First-principles data

KNi2P2 (space group I4/mmm), compare: structure
functional: RPBE against the same structure
energy in RPBE above the lower structure in its try's report: 37 meV per atom

C15 ScIr2, compare: structure
functional: RPBE against the same structure
energy in RPBE above the lower structure in its try's report: 34 meV per atom

FePO4 (space group C222), compare: structure
functional: RPBE against the same structure
energy in RPBE above the lower structure in its try's report: -4 meV per atom

Zn(OH)F (space group P3m1), compare: structure
functional: RPBE against the same structure
energy in RPBE above the lower structure in its try's report: 9 meV per atom